Simulation summary

At the RPBE level, the (310) surface of La4Pb3 (space group I-43d) shows an adsorption energy of N by RPBE of -2.23 eV.